Computed values

| Crystal | Symmetry | Functional | Volume [Å³ per atom] |
|---|---|---|---|
| AcAs | Fm-3m | r2SCAN+rVV10 | 33.0 |
| In3SeBr3 | No. 4 | r2SCAN+rVV10 | 34.2 |
| FeHfC2 | No. 38 | r²SCAN | 10.4 |
| NaSr4TlN2 | R-3m | r2SCAN+rVV10 | 29.2 |
| PdYLiSb | No. 216 | r²SCAN | 19.2 |
| Pb3In4Na | No. 187 | r²SCAN | 28.2 |
| NbMo2Al | P42/mmc | r2SCAN+rVV10 | 15.7 |
| AuCsO2 | No. 63 | r²SCAN | 24.7 |
| Pb8LiCs6 | No. 148 | r2SCAN+rVV10 | 47.4 |
| ordered K2.5Na2.5GaO4 | No. 8 | r²SCAN | 16.0 |
| NbRaO3 | No. 166 | r²SCAN | 15.4 |
| PbNaSb | No. 186 | r2SCAN+rVV10 | 31.6 |